First-principles data

We ran DFT-PBEsol on the band of the antisymmetric Si-O stretch of O bonded to two Si (one mode per cell) at the reacting site after the step O-H* + Si(nPr)(OMe)3 → O-Si(OMe)3* + C3H8 on hydroxylated α-cristobalite SiO2(101) (single silanols, 4.9 OH/nm²) (1.6 nm² cell) (remark: not checked against measurements; the product may have lower forms) and found that its infrared intensity I_⊥ (per cell, field perpendicular to the surface plane) is 170 km/mol.